DFT results

Task: estimate the r2SCAN result for ScCo2C (space group P6222) (at 5 GPa).
Answer: density of states within about 0.4 eV of the Fermi energy 0.798 states/eV per atom

Q: What does BEEF-vdW give for Pt3Au2Ga2 (space group R-3m)?
A: The calculated band gap is 0.00 eV.

Q: What does LDA give for CsCl-type cobalt monosilicide (space group Pm-3m, no. 221) (-1.5% biaxial strain in the (001) plane)?
A: The density of states within about 0.2 eV of the Fermi energy is 0.888 states/eV per atom, the average band velocity magnitude at EF is 2.754 10⁵ m/s, the spin polarisation of the electronic states near the Fermi level is -36.34 % and the maximum local spin moment is 0.329 μ_B.

Q: What does PBEsol give for WCu5 intermetallic (space group P-62m, no. 189)?
A: The average volume per atom is 12.2 Å³/atom.

Q: What does DSH give for the lead indium tin oxide PbIn2SnO6 (space group R-3, no. 148)?
A: The calculated band gap is 3.85 eV.

Q: What does GW (G0W0 from r2SCAN) give for the hafnium zirconium molybdenum oxide HfZrMo4O16 (space group C2, no. 5) (-0.5% biaxial strain in the (001) plane)?
A: The calculated smallest direct gap is 4.678 eV and the median optical excitation energy is 8.637 eV.

Q: What does r2SCAN-L give for RuNiCoGa (space group F-43m)?
A: The density of states within about 0.2 eV of the Fermi energy is 0.848 states/eV per atom, the average band velocity magnitude at EF is 2.261 10⁵ m/s, the spin polarisation of the electronic states near the Fermi level is -24.78 % and the maximum local spin moment is 1.422 μ_B.

Task: estimate the LDA result for ScAgSi (space group P-62m) (remark: doubtful: it includes the strain energy of another functional's geometry).
Answer: formation enthalpy -0.63 eV/atom